We ran HSE06 on r2SCAN geometries on an O atom (bonded to 2 In and 1 Ga; 2.73 Å from the defect) at an O vacancy holding one H (charge +1; as H on metal; the missing O was bonded to 1 In and 2 Ga; nearest metals Ga at 1.5 Å, Ga at 2.0 Å, In at 2.5 Å, In at 3.2 Å and Ga at 3.6 Å) in melt-quenched amorphous InGaZnO4 (quench rate 3 K/ps) (remark: such values missed their lab check; a learned potential made the glass; includes a lasting rearrangement of the glass) and found that its ¹⁷O C_Q is 5.50 MHz. When an O atom (bonded to 1 Ga and 3 Zn at 1.87 to 2.08 Å) in a-InGaZnO (In:Ga:Zn = 1:3:6) (pristine structure from quench run 2) is calculated with r²SCAN (remark: such values missed their lab check; a learned potential made the glass), the ¹⁷O C_Q is 2.06 MHz and the η (EFG) is 0.45. When an O atom (bonded to 3 In and 1 Zn at 1.98 to 2.40 Å) in amorphous In-Zn oxide (In:Zn = 1:3) (defect-free, quenched sample 1) is calculated with HSE06 on r2SCAN geometries (remark: such values missed their lab check; a learned potential made the glass), the ¹⁷O C_Q is -0.97 MHz. When an O atom (bonded to 3 In and 1 Zn; 3.35 Å from the defect) at interstitial H (charge +1; as a hydroxyl; nearest metals Zn at 2.4 Å, Zn at 2.6 Å, In at 2.6 Å, In at 2.8 Å and In at 3.0 Å) in amorphous In-Zn-O with In:Zn = 1:1 is calculated with HSE06 on r2SCAN geometries (remark: such values missed their lab check; a learned potential made the glass), the ¹⁷O C_Q is -1.35 MHz. When an O atom (bonded to 1 In, 1 Ga and 2 Zn; 3.95 Å from the defect) at an O vacancy holding one H (charge -1; as H on metal; the missing O was bonded to 2 Ga and 1 Zn; nearest metals Zn at 1.7 Å, Ga at 1.8 Å, Ga at 2.6 Å, Zn at 2.9 Å and In at 3.2 Å) in a-InGaZnO (In:Ga:Zn = 2:1:2) is calculated with r²SCAN (remark: such values missed their lab check; a learned potential made the glass; it may ionize in a larger cell; metals trap two of the electrons, and in HSE06 such forms are almost never as stable as charge +1; includes a lasting rearrangement of the glass), the ¹⁷O C_Q is 3.74 MHz and the η (EFG) is 0.30. We ran HSE06 on r2SCAN geometries on an O atom (bonded to 3 Ga; 2.65 Å from the defect) at interstitial H (charge -1; as H on metal; nearest metals Ga at 1.5 Å, Ga at 2.2 Å, Ga at 2.8 Å, Ga at 3.1 Å and Ga at 3.7 Å) in amorphous In-Ga-O with In:Ga = 1:2 (remark: such values missed their lab check; a learned potential made the glass; usually not the lowest form at this charge; includes a lasting rearrangement of the glass) and found that its ¹⁷O C_Q is 5.34 MHz. When an O atom (bonded to 3 In and 1 Zn at 1.97 to 2.43 Å) in amorphous In-Ga-Zn oxide (In:Ga:Zn = 10:1:1) (defect-free, quenched sample 3) is calculated with r2SCAN with semicore states (remark: such values missed their lab check; a learned potential made the glass), the ¹⁷O C_Q is 3.08 MHz. We ran r²SCAN on an O atom (bonded to 4 In at 2.12 to 2.32 Å) in amorphous In2O3 (a-In2O3) (pristine structure from quench run 2) (remark: such values missed their lab check; a learned potential made the glass) and found that its ¹⁷O C_Q is -1.50 MHz and its η (EFG) is 0.53. We ran r²SCAN on an O atom (of a hydroxyl; neighbours Ga at 2.05 Å (which has 5 O), In at 2.28 Å (5 O), In at 2.34 Å (6 O); H at 0.991 Å; 0.99 Å from the defect) at interstitial H (charge +1; as a hydroxyl; nearest metals Ga at 2.4 Å, Zn at 2.6 Å, In at 2.6 Å, Ga at 2.7 Å and Zn at 2.9 Å) in amorphous In-Ga-Zn oxide (In:Ga:Zn = 1:3:2) (remark: such values missed their lab check; a learned potential made the glass) and found that its ¹⁷O C_Q is 4.99 MHz and its η (EFG) is 0.71. We ran r²SCAN on an O atom (bonded to 2 In, 1 Ga and 1 Zn; to 1 In, 1 Ga and 1 Zn without the defect; 2.61 Å from the defect) at an O vacancy holding two H (charge 0; as two H on metals; the missing O was bonded to 3 In and 1 Zn; nearest metals Zn at 2.1 Å, In at 2.2 Å, In at 2.3 Å, In at 2.5 Å and Zn at 3.1 Å) in a-InGaZnO (In:Ga:Zn = 4:2:3) (remark: such values missed their lab check; a learned potential made the glass) and found that its ¹⁷O C_Q is 2.13 MHz and its η (EFG) is 0.85. When an O atom (bonded to 2 In and 1 Ga; 3.19 Å from the defect) at an O vacancy holding one H (charge -1; as H on metal; the missing O was bonded to 2 In and 1 Ga; nearest metals In at 1.4 Å, In at 1.9 Å, Ga at 2.2 Å, In at 3.4 Å and In at 3.4 Å) in amorphous In-Ga oxide (In:Ga = 2:1) is calculated with r²SCAN (remark: such values missed their lab check; a learned potential made the glass; metals trap two of the electrons, and in HSE06 such forms are almost never as stable as charge +1), the ¹⁷O C_Q is 3.90 MHz and the η (EFG) is 0.22. When an O atom (bonded to 3 Ga; 3.46 Å from the defect) at an O vacancy holding one H (charge +1; as H on metal; the missing O was bonded to 3 Ga; nearest metals Ga at 1.8 Å, Ga at 2.2 Å, Ga at 2.4 Å, Ga at 3.3 Å and Ga at 3.5 Å) in amorphous Ga-Zn-O with Ga:Zn = 5:1 is calculated with r²SCAN (remark: such values missed their lab check; a learned potential made the glass), the ¹⁷O C_Q is 5.32 MHz and the η (EFG) is 0.28. We ran HSE06 on r2SCAN geometries on an O atom (bonded to 1 In, 2 Ga and 1 Zn; 2.73 Å from the defect) at an O vacancy (charge +2; the missing O was bonded to 2 In and 2 Zn; nearest metals In at 2.0 Å, Zn at 2.4 Å, In at 2.7 Å, Zn at 2.8 Å and In at 3.4 Å) in a-InGaZnO (In:Ga:Zn = 4:1:1) (remark: such values missed their lab check; a learned potential made the glass; includes a lasting rearrangement of the glass) and found that its ¹⁷O C_Q is 1.98 MHz. We ran LAK on r2SCAN geometries on an O atom (bonded to 3 In and 1 Zn; 2.66 Å from the defect) at an O vacancy (charge +2; the missing O was bonded to 2 In and 2 Zn; nearest metals Zn at 2.1 Å, In at 2.4 Å, In at 2.5 Å, Zn at 2.5 Å and In at 3.2 Å) in a-InGaZnO (In:Ga:Zn = 3:1:2) (remark: such values missed their lab check; a learned potential made the glass) and found that its ¹⁷O C_Q is -3.13 MHz. We ran HSE06 on r2SCAN geometries on an O atom (bonded to 3 In and 1 Ga at 2.05 to 2.23 Å) in amorphous In-Ga-O with In:Ga = 1:1 (pristine structure from quench run 1) (remark: such values missed their lab check; a learned potential made the glass) and found that its ¹⁷O C_Q is 1.60 MHz. When an O atom (bonded to 1 In and 3 Zn; 3.15 Å from the defect) at an O vacancy (charge +2; the missing O was bonded to 1 In and 3 Zn; nearest metals In at 2.3 Å, Zn at 2.4 Å, Zn at 2.5 Å, Zn at 2.7 Å and Zn at 3.3 Å) in amorphous In-Zn-O with In:Zn = 1:2 is calculated with HSE06 on r2SCAN geometries (remark: such values missed their lab check; a learned potential made the glass), the ¹⁷O C_Q is -2.08 MHz.